DFT results

Crystal & Space group & Theory & E$_{form}$ [eV per atom] \\
\hline
AgCuHgSiS$_4$ & I$\bar{4}$ & HSE06 & -0.48 \\